| crystal | case | functional | maximum local spin moment [μ_B] |
|---|---|---|---|
| VTeSe | two-dimensional crystal, bilayer, parallel stacking, Se above a hollow site | vdW-DF | 0.991 |